Crystal & Case & Theory & Remark & Result \\
\hline
a-SiO$_2$ with 4.1 surface OH sites per nm² & band of the rock of CH3 bonded to Si (mixed with the antisymmetric Si-C stretch of CH3 bonded to Si; the 3rd highest in wavenumber of 3 such; 3 modes per cell) at the reacting site after the step O-H* + SiMe3(OEt) → O-SiMe3* + EtOH, in-plane cell area of 1.5 nm² & rev-vdW-DF2 & not checked against measurements; one small patch, and a learned potential made the glass; the product may have lower forms & absolute IR intensity A per cell (E-field perpendicular to the surface) 0.4 km/mol \\
O-site Cl dopant in a-InGaZnO$_4$ & where the host O had bonds of 1.82 Å to Ga, 2.01 Å to Zn and 2.11 Å to In & DD-PBE0 & a learned potential made the glass; not checked against measurements; one site in one model & V_O filling energy per ½Cl$_2$ (charge 0 vacant, +1 occupied, ε$_F$ at the CBM, negative if energy is released) -1.24 eV; V_O filling energy per ½Cl$_2$ (charge +2 vacant, +1 occupied, ε$_F$ at the CBM, negative if energy is released) -2.45 eV \\